Br incorporated on the Te sublattice (Br_Te) in Cu3NiTe4 (space group P-43m) (substituted fraction x = 1/16) was studied in AM05, where its DOS within ~0.4 eV of E_F equals 0.627 states/eV per atom.
Within r²SCAN, a neutral In-on-Ga antisite defect (In_Ga) (site 2 of 2) in InGa3Al2N6 (space group C222) (supercell of 24 atoms) is found to have an average nearest-neighbor outward relaxation at the defect site of 0.150 Å and a maximum atomic displacement in the host lattice of 0.157 Å.